Calculated properties

LDA run on anatase TiO2 co-doped with 1 Be and 1 W on Ti sites per 8 formula units, most stable ordering identified (P1), optimized at zero stress, undistorted anatase axes labeled so that a ≤ b, single-domain state at 0 K and fixed strain (remark: the same calculation in r2SCAN+rVV10 missed its lab check; the cell is polar, so this may be a frozen ferroelectric's response) finished: minimum eigenvalue of the total (electronic + ionic) dielectric tensor = 22.9, intermediate principal static dielectric constant = 39.6, static dielectric constant ε_s (largest principal component) = 40.4
HSE06 ΔSCF on r2SCAN+rVV10 geometries run on hydroxylated m-ZrO2(-111) slab with 4.5 bridge-bonded OH per nm² of surface, C atom (in C4H12NSi; bonded to 2 H, N and C; one of 2 alike) of the adsorbed product of the step O-H* + SiH2(NEt2)2 → O-SiH2(NEt2)* + HNEt2, adsorbed at an areal density of 0.75/nm² (remark: not checked against measurements; the product may have lower forms) finished: core-level C 1s binding-energy shift (relative to C bonded to 2 H, N and C in gaseous SiH2(NEt2)2) = -0.48 eV
ωB97M-V//PBE0-D3(BJ) run on gas-phase reaction InMe(NH2)2 → In(NH2)2 + Me (remark: not checked against measurements) finished: ΔH_diss(298 K) of the bond = 273.1 kJ mol⁻¹, reaction free energy at 298 K and 1 bar = 230 kJ mol⁻¹, reaction free energy at 500 K and 1 bar = 199 kJ mol⁻¹, reaction free energy at 700 K and 1 bar = 169 kJ mol⁻¹
rev-vdW-DF2 on r2SCAN+rVV10 geometries run on one Rh atom on free-standing monolayer 1H-MoS2 with one S vacancy in the top face, under 4% biaxial tensile strain (remark: not checked against measurements) finished: E_b(top→bottom) through the sheet, referenced to the landing site = 2.74 eV, out-of-plane diffusion barrier across the sheet from the bottom side, from the landing site = 1.02 eV
B3LYP-D4/C-PCM run on aqueous oxidation of the Si-Si bond of SiHF-Si on an edge of a ten-atom cage cut from silicon and capped with H, as on a (100) face (a cluster model of silicon) by peracetic acid, stepwise oxidative pathway, 1 M etchant, 3 added explicit waters (remark: this method missed its lab check; a structure keeps a stray imaginary mode) finished: Gibbs free energy rise ΔG (25 °C, between the two barrier-defining points of ωB97M-V) = 59.4 kJ mol⁻¹
RPBE//rev-vdW-DF2 run on surface reaction MoCl2(ads) + H(ads) → MoCl(ads) + HCl(ads) on Mo(110) (remark: probably too high; only an estimate, as no saddle converged) finished: E_TS − E_IS, with the reactants adsorbed separately as the initial state = 2.43 eV
r2SCAN+rVV10 run on otherwise H-terminated Si(111), band of the antisymmetric Si-H stretch of SiH3 bonded to Si (2 modes per cell) at the reacting site after the step SiH4(g) → SiH3* + H* (at two neighbouring top atoms (bare Si and bare Si)), 1.2 nm² supercell (remark: the product may have lower forms) finished: intensity-weighted average harmonic wavenumber = 2212 1/cm, anharmonic wavenumber estimated from a Morse potential = 2135 1/cm, harmonic frequency ω of the deuterated analog (D for H) = 1598 1/cm
ωB97X-D3(BJ) run on gaseous SnH3(NHtBu)⁺, doublet, cation of: (tert-butylamido)trihydridotin finished: energy of zero-point vibrations = 4.320 eV